Computed values

Formula	Symmetry	System	Functional	Remark	Activation energy of diffusion at a fixed vacancy concentration [eV]
hafnium monocarbide	Fm-3m	silver diffusion by exchange with a vacancy, occupying the Hf lattice site, associated with a missing Hf atom	r²SCAN	this method missed its lab check; an upper bound; a lower path may be missing	3.31
NbB2	P6/mmm	Pt migration by the vacancy mechanism, on Nb's site, paired with a vacancy of Nb	PBEsol on r²SCAN geometries	the same calculation in r2SCAN missed its lab check	4.76
Al1 Ir1	Pm-3m	vanadium diffusion by exchange with a vacancy, occupying the Al lattice site, associated with a missing Al atom	r²SCAN	this method missed its lab check; the ideal crystal is unstable in this method	3.57
OsAl	Pm-3m	Li migration by the vacancy mechanism, on Al's site, paired with a vacancy of Al	PBEsol on r²SCAN geometries	the same calculation in r2SCAN missed its lab check; a lower, disordered structure isn't counted; a lower path may be missing	2.99
AuAl2	Fm-3m	W migration by the vacancy mechanism, on Al's site, paired with a vacancy of Al	RPBE on r²SCAN geometries	the same calculation in r2SCAN missed its lab check	1.18